Calculated properties

Hf2Mn7 (#5) was studied in r2SCAN, where its Bader volume averaged over Hf sites equals 15.4 Å3 and its Bader volume averaged over Mn sites equals 15.6 Å3.

Within r2SCAN shifted to the HSE06 gap, Mg(OH)F (#62) is found to have a direct optical absorption onset E_onset at 1 μm⁻¹ of 6.95 eV, a calculated blueshift of the absorption onset from the bandgap of 0.06 eV, a direct optical absorption onset E_onset at 10 μm⁻¹ of 8.62 eV, a coefficient of direct absorption for 589 nm light of 0.00 per μm and an ideal solar cell efficiency for a 0.5 μm thick absorber with direct absorption only of 0.0 %.

Rb2PdPu3O12 (#12) was studied in HSE06, where its calculated minimum direct band gap equals 0.84 eV.

B2 NiSi (#221) was studied in r2SCAN, where its enthalpy of formation equals -0.24 eV atom⁻¹. In the lab, NiSi (Pnma) shows a formation enthalpy of -85.3 kJ/mol (298 K).

Fe2CoRh8 (#12) was studied in r2SCAN, where its ⟨q_Bader⟩(Fe) equals 0.69 e, its ⟨q_Bader⟩(Co) equals 0.46 e and its ⟨q_Bader⟩(Rh) equals -0.23 e.

Within r2SCAN shifted to the HSE06 gap, K3VO4 (#121) is found to have a refractive index extrapolated to infinite wavelength of 1.66, a high-frequency dielectric constant of 2.76, an index of refraction at 589 nm of 1.69, an optical birefringence (λ → ∞) of 0.003, a Δn at 589 nm of 0.004 and an Abbe no. of 30.

Within r2SCAN+U, BaCo3(CO3)4 (#146) is found to have a distance to the convex hull of 58 meV per atom and a crystallographic density Dx of 4.17 g/cm^3.

Within r2SCAN+rVV10, CaYCuTe2Se (#63) is found to have a ⟨q_Bader⟩(Ca) of 1.50 e, a ⟨q_Bader⟩(Y) of 1.86 e, a ⟨q_Bader⟩(Cu) of 0.20 e, a ⟨q_Bader⟩(Te) of -1.16 e and a ⟨q_Bader⟩(Se) of -1.25 e.

PtCrTaO6 (P42nm) was studied in r2SCAN+U, where its elastic constant C11 equals 297 GPa, its elastic constant C12 equals 232 GPa, its elastic constant C13 equals 178 GPa, its elastic constant C33 equals 453 GPa, its elastic constant C44 equals 108 GPa and its elastic constant C66 equals 235 GPa.

La3MgNi3 (Cmcm) was studied in r2SCAN, where its volume-normalized absorption cross section of a small nanosphere in water (400–700 nm) equals 15 μm²/μm³ and its volume-normalized absorption cross section of a small nanosphere in water (700–1350 nm) equals 5.1 μm²/μm³.

Within r2SCAN+rVV10, C7H11ClN2O2S (#2) is found to have an electron effective mass for density of states calculations of 14 m0, an effective density of states in the conduction band at 300 K of 1.3e+21 cm⁻³, an E_CB2 − E_CB1 of 0.02 eV, a valence-band hole effective mass of 4.1 m0, a mh* (DOS) of 4.6 m0 and a hole effective density of states (Nv) at 300 K of 2.4e+20 cm⁻³.

Na2CrZr2S6 (#12) was studied in r2SCAN, where its enthalpy of formation equals -1.58 eV atom⁻¹.

SrMgP3O2N5 (#14) was studied in r2SCAN, where its Mg NQCC (absolute value) equals 7.60 MHz and its Mg NQR frequency ν_NQR (highest line) equals 2.17 MHz.

Within r2SCAN, HfNb6Mo2 (#12) is found to have an enthalpy of formation of -0.05 eV atom⁻¹.

Within r2SCAN, YNiGa3 (#119) is found to have a 4d-projected electron count per Y site in the occupied bands of 2.1, an occupied Y 4d band centre relative to EF of -2.34 eV, a 3d-projected electron count per Ni site in the occupied bands of 8.9, an occupied Ni 3d band centre relative to EF of -1.58 eV, a 4s-projected electron count per Ga site in the occupied bands of 1.0 and an occupied Ga 4s band centre relative to EF of -7.35 eV.

Ba2Ag5In5 (#47) was studied in r2SCAN, where its volume-normalized absorption cross section of a small nanosphere in water (400–700 nm) equals 20 μm²/μm³ and its volume-normalized absorption cross section of a small nanosphere in water (700–1350 nm) equals 4.9 μm²/μm³.

K2ScInI6 (#146) was studied in r2SCAN+rVV10, where its ⟨q_Bader⟩(K) equals 0.85 e, its ⟨q_Bader⟩(Sc) equals 1.81 e, its ⟨q_Bader⟩(In) equals 0.66 e and its ⟨q_Bader⟩(I) equals -0.69 e.

Within r2SCAN + spin-orbit coupling, Ni3P2Se8 (#164) is found to have an energy separation of the spin-split valence bands of 0.00 meV, a spin-splitting parameter α of the valence band of 0.00 eV Å, a spin splitting ΔCB of 0.00 meV and a k-linear conduction-band spin-splitting coefficient of 0.00 eV Å.

Na4LiNp3N8 (#166) was studied in r2SCAN, where its ab-plane effective electron mass equals 44 m0.

Within r2SCAN, CaAgIn6 (Cmmm) is found to have an enthalpy of formation of -0.17 eV atom⁻¹.

LaY3 (P63/mmc) was studied in r2SCAN, where its ⟨q_Bader⟩(La) equals 0.11 e and its ⟨q_Bader⟩(Y) equals -0.01 e.

Within r2SCAN, Pd5CuAu2 (#139) is found to have a D(EF) with spin-orbit interaction of 0.83 per eV per atom.

HfMnCo (#74) was studied in r2SCAN, where its size of the spin moment per hafnium atom with spin-orbit interaction included equals 0.48 Bohr magnetons, its size of the spin moment per manganese atom with spin-orbit interaction included equals 2.96 Bohr magnetons, its size of the spin moment per cobalt atom with spin-orbit interaction included equals 1.56 Bohr magnetons and its total spin moment (SOC included) equals 3.55 μB per formula unit.

Within r2SCAN, Y3Co13B2 (#191) is found to have a resistivity–mean free path product along the worst axis of 23.7 ×10⁻¹⁶ Ω m² and a transport spin polarization of 49 %.